Calculated properties

| Crystal | Space group | Theory | Computed band gap [eV] |
|---|---|---|---|
| calcium metaborate | #14 | r²SCAN | 7.0 |